At the DFT-HSE06 level, a neutral germanium-site vacancy (site 2 of 5) in ordered Sn₀.₃₇₅Ge₀.₆₂₅Se₀.₆₂₅Te₀.₃₇₅ in Pm (32-atom cell, chemical potentials of the pure elements) (remark: doubtful: it includes the strain energy of another functional's geometry) shows a formation enthalpy of 1.36 eV.

According to r²SCAN+SOC, neutral antisite mercury on the tellurium sublattice (next to 3 Cd and 1 Hg) in Cd₅HgS₄Te₂ in P1 (24-atom cell, chemical potentials of the pure elements) (remark: doubtful: it includes the strain energy of another functional's geometry) has a formation enthalpy of 1.87 eV.

According to DFT-HSE06, neutral antisite silver on the scandium sublattice in Sc₂Ag₂SnS₆ in C2/m (33-atom cell, chemical potentials of the pure elements) (remark: doubtful: it includes the strain energy of another functional's geometry) has a formation enthalpy of 6.71 eV.

According to PET-OMAD-S (machine-learned potential), neutral antisite aluminum on the hafnium sublattice (14-fold site) in Hf₃Ru₄Al in R3̄m (32-atom cell, chemical potentials of the pure elements) has a formation enthalpy of 0.45 eV.

According to DFT-r2SCAN, a neutral C interstitial in Ba2Rh in P-3m1 (36-atom cell, Ba-rich) has a formation enthalpy of 0.13 eV.

At the DFT-r2SCAN level, a neutral K vacancy (12-fold site) in K3BiAs6Se12 in P-3 (44-atom cell, from the pure elements) shows a formation enthalpy of 3.64 eV.

At the r²SCAN-L level, a neutral manganese-site vacancy in Ta₃Mn in Pm3̄n (32-atom host supercell, Mn-rich regime) (remark: doubtful: it includes the strain energy of another functional's geometry) shows a formation enthalpy of 3.20 eV.

At the TM level, neutral antisite platinum on the hafnium sublattice in Hf₂V₃Pt in R3̄m (24-atom cell, chemical potentials of the pure elements) shows a formation enthalpy of 0.68 eV.

According to DFT-HSE06, a neutral silver-site vacancy in La₅Ag₂Sb in I4/mcm (32-atom cell, chemical potentials of the pure elements) (remark: doubtful: it includes the strain energy of another functional's geometry) has a formation enthalpy of 1.00 eV.

According to DFT-HSE06, neutral antisite tellurium on the sulfur sublattice (site 1 of 2) in a sheet of ordered In₂SSe₁.₅Te₀.₅ (20-atom cell, chemical potentials of the pure elements) has a formation enthalpy of 0.65 eV.

According to DFT-r2SCAN, a neutral In vacancy in InAlSb2 in P-4m2 (32-atom cell, from the pure elements) has a formation enthalpy of 2.80 eV.

At the DFT-PBEsol level, neutral antisite magnesium on the calcium sublattice (site 2 of 2) in Ca₄Mg₃H₁₄ in P31m (63-atom cell, chemical potentials of the pure elements) shows a formation enthalpy of 1.63 eV.

According to DFT-HSE06, neutral antisite tungsten on the gallium sublattice in WGa₄ in Im3̄m (25-atom host supercell, W-rich regime) (remark: doubtful: it includes the strain energy of another functional's geometry) has a formation enthalpy of 4.34 eV.

At the rev-vdW-DF2 level, a neutral boron-site vacancy in Ba₂Ir₂BGe₂ in C2/m (28-atom cell, chemical potentials of the pure elements) (remark: doubtful: it includes the strain energy of another functional's geometry) shows a formation enthalpy of 1.82 eV.

According to DFT-PBEsol, neutral antisite bismuth on the thallium sublattice (site 1 of 2) in LaTl₂BiSe₄ in P2/m (32-atom cell, chemical potentials of the pure elements) has a formation enthalpy of 1.33 eV.

According to DFT-PBEsol, a neutral Zn interstitial in MgZn3S2Se2 in P3m1 (64-atom cell, from the pure elements) has a formation enthalpy of 2.47 eV.

At the DFT-r2SCAN level, a neutral Pt interstitial in ScPt3Ga3 in R-3 (28-atom cell, from the pure elements) shows a formation enthalpy of 1.08 eV.

According to DFT-HSE06, a neutral chromium-site vacancy (site 2 of 2) in MoCrC₂ in P3̄m1 (32-atom cell, chemical potentials of the pure elements) (remark: doubtful: it includes the strain energy of another functional's geometry) has a formation enthalpy of 4.03 eV.

At the DFT-r2SCAN level, a neutral gallium-site vacancy in ordered AgGaS₀.₅Te₁.₅ in C2 (32-atom cell, chemical potentials of the pure elements) shows a formation enthalpy of 2.96 eV.

According to DFT-HSE06, a neutral F vacancy (site 3 of 3) in MgMoF5 in C2/c (28-atom cell, from the pure elements) (remark: not the ground state; doubtful: it includes the strain energy of another functional's geometry) has a formation enthalpy of 5.73 eV.

According to DFT-r2SCAN, a neutral W vacancy (next to 2 Mo and 6 W) in W7Mo in Im-3m (32-atom cell, Mo-rich) (remark: doubtful) has a formation enthalpy of 3.64 eV.

At the SevenNet-l3i5 (machine-learned potential) level, a neutral Sn vacancy (site 2 of 2) in TiSn2PtSe8 in P3m1 (36-atom cell, from the pure elements) (remark: doubtful: it includes the strain energy of another functional's geometry) shows a formation enthalpy of 3.14 eV.

According to DFT-HSE06, a neutral germanium self-interstitial in La₃Pt₄Ge₄ in Immm (33-atom cell, chemical potentials of the pure elements) (remark: doubtful: it includes the strain energy of another functional's geometry) has a formation enthalpy of 1.65 eV.

At the DFT-r2SCAN level, a neutral carbon interstitial defect in InAuCuBi in P3m1 (36-atom cell, chemical potentials of the pure elements) shows a formation enthalpy of 3.91 eV.

At the vdW-DF-cx level, a neutral calcium-site vacancy in Ca₂PdIn in P4/mmm (32-atom cell, chemical potentials of the pure elements) (remark: doubtful: it includes the strain energy of another functional's geometry) shows a formation enthalpy of 1.64 eV.

According to MACE-MPA-0 (machine-learned potential), a neutral nitrogen interstitial defect in K₃ZrNb₂O₉ in P3̄m1 (30-atom cell, chemical potentials of the pure elements) has a formation enthalpy of 1.57 eV.

According to SOGGA, a neutral zinc self-interstitial in Ba₂MgAg₃Zn₄ in P4̄m2 (30-atom cell, chemical potentials of the pure elements) (remark: doubtful: it includes the strain energy of another functional's geometry) has a formation enthalpy of 0.19 eV.

At the r²SCAN+D3(BJ)-ATM level, a neutral oxygen interstitial defect in ordered Hf₀.₈₇₅Ti₀.₁₂₅C in P4/mmm (32-atom cell, chemical potentials of the pure elements) shows a formation enthalpy of 0.61 eV.

According to DFT-r2SCAN, neutral antisite titanium on the mercury sublattice in TiHg₂Cd in P4/mmm (32-atom cell, chemical potentials of the pure elements) has a formation enthalpy of -0.09 eV.

At the DFT-PBEsol level, neutral antisite chromium on the aluminum sublattice in CrAl in Fd3̄m (32-atom host supercell, Cr-rich regime) (remark: doubtful) shows a formation enthalpy of 0.00 eV.

According to DFT-PBEsol, neutral antisite yttrium on the tin sublattice in YPd₅Sn in P4/mmm (28-atom cell, chemical potentials of the pure elements) has a formation enthalpy of 0.77 eV.

At the DFT (LDA) level, a neutral zinc-site vacancy (site 3 of 3) in Y₂AgZn₄Al₃ in P4̄m2 (30-atom cell, chemical potentials of the pure elements) (remark: doubtful: it includes the strain energy of another functional's geometry) shows a formation enthalpy of 1.30 eV.